Simulation summary

Within GGA-PBEsol, ordered Ga0.5Al0.5Sb0.5As0.5 (I212121) (remark: doubtful) is found to have an electron band mass of 0.12 mₑ.
In3Al3P2As4 (C222) was studied in WC, where its electron band mass equals 0.06 mₑ.
Within r²SCAN+D3(BJ), a 2D sheet of ordered SnS0.5Se1.5 (Cm) (3 layers) (remark: doubtful) is found to have an electron band mass of 0.41 mₑ.
Within r²SCAN+D3(BJ), Se2S (C2) (remark: doubtful: it relaxed to a cell whose proportions differ from the given one's by over 8%) is found to have an electron band mass of 0.33 mₑ.